When N on Si's site next to interstitial H in diamond cubic Si (space group Fd-3m) (charge 0, C3v symmetry, local vibrational mode: the 3rd highest of 3, a bend or wag of H across its bond to Si, 2-fold degenerate) is calculated with PBEsol at r2SCAN's lattice, the harmonic mode frequency ω (64-site supercell, Brillouin zone sampled at one point) is 576 cm^-1.

We ran rev-vdW-DF2 on Ru(CH2CHCHCHCHCH)(C6H6) (with cyclic CH2CHCHCHCHCH) adsorbed on the Ru(10-15) slab and found that its minimum Ru-Ru bond length between adsorbate and surface is 2.53 Å, its d_min(C–Ru), adsorbate C to surface Ru is 2.17 Å, its largest C-C bond length inside the adsorbate is 1.54 Å, its longest Ru-C bond length in the adsorbate is 2.44 Å, its Ru-H bond length of the adsorbed species is 1.95 Å and its C-H bond length of the adsorbed species is 1.15 Å.

When the gas-phase dissociative ionization e⁻ + AsCl2(NEt2) → AsCl2⁺ + NEt2 + 2 e⁻ is calculated with r2SCAN-D4//ωB97X-D3(BJ) (remark: not checked against measurements), the thermochemical reaction threshold ΔE(0 K) is 10.96 eV.

We ran r2SCAN ΔSCF on r2SCAN+rVV10 geometries on a C atom (bonded to H, O and 2 C) of intact adsorbed AlMe2(OiPr) on bare (110)-oriented molybdenum surface (coverage 0.89 per nm²) (remark: its lab check passed, but had no case like this; at best metastable, as a reacted form is lower) and found that its C 1s core-level binding energy relative to E_F (calibrated against one experimental peak) is 286.34 eV.